Calculations on In<sub>3</sub>GaSe<sub>3</sub>S (Pm, monoclinic) with PET-OMat-S+D3(BJ) (machine-learned potential) yield an arithmetic mean of the Voigt and Reuss shear moduli of 16.53 GPa, a VRH Young's modulus of 41.85 GPa, a max. Γ phonon freq. (computed cell) of 282.4 cm^-1 and an excess enthalpy over a mechanical mixture of Pm In<sub>3</sub>GaSe<sub>4</sub> and Pm In<sub>3</sub>GaS<sub>4</sub> of 0.112 meV atom⁻¹.
With PET-OMat-S+D3(BJ) (machine-learned potential), we obtain for In<sub>4</sub>Ga<sub>2</sub>Se<sub>3</sub>S<sub>3</sub> (Cm, monoclinic) an arithmetic mean of the Voigt and Reuss shear moduli of 14.63 GPa, a VRH Young's modulus of 37.12 GPa and a Poisson's ratio (Voigt–Reuss–Hill average) of 0.269.
Calculations on Si<sub>5</sub>C<sub>3</sub> (P-43m, cubic) with revPBE (remark: doubtful) yield an arithmetic mean of the Voigt and Reuss shear moduli of 106.6 GPa, a VRH Young's modulus of 260.0 GPa, a Poisson's ratio (Voigt–Reuss–Hill average) of 0.219, a theoretical Vickers hardness (H<sub>v</sub>, empirical model) of 16.10 GPa, a polycrystalline longitudinal elastic wave velocity v<sub>l</sub> of 10.19 km/s and a shear sound speed (polycrystalline) of 6.110 km/s.
Calculations on CaCdBi<sub>4</sub>O<sub>12</sub> (Pm, monoclinic) with MACE-MPA-0 (machine-learned potential) (remark: doubtful: the cell is unstable against strain in DFT) yield an arithmetic mean of the Voigt and Reuss shear moduli of 44.30 GPa, a VRH Young's modulus of 113.1 GPa, a Poisson's ratio (Voigt–Reuss–Hill average) of 0.277, a polycrystalline longitudinal elastic wave velocity v<sub>l</sub> of 4.453 km/s, a shear sound speed (polycrystalline) of 2.474 km/s and a θ<sub>D</sub>^el of 332.3 K.